Crystal, Space group, System, Functional, Result
tetragonal SrHg2As2, I4/mmm, in the unit cell of BaHg2As2, LDA, density of states within about 0.2 eV of the Fermi energy 0.468 states/eV per atom
tetragonal InCuF2Cl2, P4mm, -, PBE+D3(BJ), density of states within about 0.2 eV of the Fermi energy 0.223 states/eV per atom
cubic CaMg4Sc, F-43m, -, r2SCAN, density of states within about 0.2 eV of the Fermi energy 0.721 states/eV per atom
trigonal CdGeN2 (cadmium germanium nitride), P3m1, -, SCAN, density of states within about 0.2 eV of the Fermi energy 0.117 states/eV per atom
hexagonal Mg3Au, P6_3/mmc, -, optB88-vdW, density of states within about 0.2 eV of the Fermi energy 0.268 states/eV per atom
trigonal ZrTe2 (zirconium ditelluride), P-3m1, in the unit cell of RhTe2, PBEsol, density of states within about 0.2 eV of the Fermi energy 0.426 states/eV per atom; Fermi-surface average of vF 4.665 10⁵ m/s
Zr2InC MAX phase, -, "+3% (0001) biaxial strain, out-of-plane dimension fixed", r2SCAN+rVV10, density of states within about 0.2 eV of the Fermi energy 0.270 states/eV per atom
SiC, P-6m2, -, GFN1-xTB (tight binding), density of states within about 0.2 eV of the Fermi energy 0.401 states/eV per atom; Fermi-surface average of vF 5.728 10⁵ m/s; total energy with respect to the P63mc structure (form 1) 1350 meV atom⁻¹